Calculated properties

crystal & system & theory & remark & result \\
\hline
a-MoO$_{3}$ surface (4.1 OH nm⁻²) representing the native oxide of molybdenum & reaction [C6H5N]H* + Hf(NMe2)4 → [C6H5N]Hf(NMe2)3* + HNMe2 (Hf(NMe2)4 = tetrakis(dimethylamido)hafnium) at a full inhibitor layer of aniline (bound by aniline + OH* → C6H6N* + H2O; 2.7 per nm²), less one molecule per cell,, lateral cell area: 1.46 nm² & HSE06-D3(BJ)//r²SCAN+rVV10 & not checked against measurements; a higher saddle may lie on the way; a structure isn't fully relaxed; from a constrained structure, not a true saddle; its electronic state is in doubt; one patch of a glass that a learned potential made & transition-state energy (relative to the separated reactants) -0.78 eV; activation barrier (from the adsorbed state) 1.14 eV \\
amorphous InGaZnO$_{4}$ with a low mass density of 5.24 g cm⁻³ & In atom (bonded to 5 O; 3.85 Å from the defect) at interstitial H (charge +1; as a hydroxyl; nearest metals Ga at 2.4 Å, Zn at 2.5 Å, In at 2.9 Å, Zn at 2.9 Å and Zn at 3.0 Å) & HSE06 on r²SCAN geometries & such values missed their lab check, which had only other elements; a learned potential made the glass; includes a lasting rearrangement of the glass & quadrupole coupling C_Q of ¹¹⁵In 205 MHz \\